First-principles data

Formula  Space group  System  Method  Remark  Result
tetragonal Mg4Sb2S  I4/mmm  -  r2SCAN  -  hole conductivity effective mass (directional harmonic mean) 0.324 m0
Zr2Ta2C3  C2/m  -  r2SCAN  -  elastic Debye temperature θD 507.3 K
PbAs2O6  P-31m  at 7.5 GPa  PBEsol  without LO-TO splitting  highest phonon wavenumber at q = 0 (without LO–TO splitting) 746 cm-1
monoclinic BaAgN  C2/c  -1.2% uniaxial strain parallel to [010]  PBE0  -  calculated minimum direct band gap 1.800 eV
CaSnC2O6  R-3  +3% biaxial strain in the (0001) plane, other dimensions held  HSE06  -  calculated minimum direct band gap 4.981 eV; hole conductivity effective mass (directional harmonic mean) 2.676 m0; E_strain 12.37 meV per atom; avg. in-plane stress (+ = tension) 5.108 GPa
monoclinic ordered Co3Al2.5Ga1.5  Pm  Pm-ordered, unlike-pair fraction 42%  r2SCAN  -  atomic volume 13 Å³/atom
monoclinic LiScTaCoCu2Al3  Pm  -  r2SCAN  -  cell parameter a 6.240 Å; lattice parameter b 3.838 Å; c 6.343 Å; density 6.135 g/cc; mean distance to the closest neighbouring atom 2.474 Å; lattice angle β of the conventional cell 117.0 °
tetragonal BaAl4  I4/mmm  +1.5% equibiaxial strain in (001)  r2SCAN  -  density of states within about 0.2 eV of the Fermi energy 0.277 states/eV per atom; E_strain 3.151 meV per atom; avg. in-plane stress (+ = tension) 1.403 GPa
trigonal V2Re7  P-3m1  -  MS0  -  calculated band gap 0.0 eV
TlInB2O6  R-3  -1% biaxial strain in the (11-20) plane  LDA  -  hole conductivity effective mass (directional harmonic mean) 1.346 m0; E_strain 1.586 meV per atom; avg. in-plane stress (+ = tension) -2.376 GPa
Ba3NiNb2O9  P-3m1  -  PBEsol  doubtful  CBM effective mass 0.99 m0
Y4Ag4Se3STe4  Pm  -  MACE-MPA-0 (machine-learned potential)  -  atomic volume 27 Å³/atom